Sc₄O₃Se₂S (No. 5) by SevenNet-l3i5 (machine-learned potential) -> shear modulus (Hill average) 27.54 GPa, Young's modulus (Hill average) 75.49 GPa, highest zone-centre vibration of the computed cell 409.8 cm⁻¹, energy of mixing from Sc4O3S3 and Sc4O3Se3 in the R32 structure 0.003 meV/atom, Poisson's ratio (Hill average) 0.370, longitudinal speed of sound in a polycrystal 5.730 km/s